We ran DFT (PBEsol) on a neutral Pd antisite on the Sc site in PdSc2Mg2 in I4/mmm (vs. pure elements, 25 atoms/cell) and found that its formation energy E_f is -0.62 eV.